- rhombohedral Ca<sub>2</sub>Rh<sub>3</sub>Zn in R-3m, neutral Rh-on-Zn antisite defect (RhZn), 24-atom simulation cell: GGA-PBEsol density of states within about 0.4 eV of the Fermi level 0.770 states/eV per atom